Computed values

| formula | symmetry | method | remark | mixing energy relative to ZrPtSSe3 and ZrPtSTe3 in the Pm structure [meV per atom] |
|---|---|---|---|---|
| ZrPtSTeSe2 | Cm | HSE06+D3(BJ) | doubtful: it includes the strain energy of another functional's geometry | 22.17 |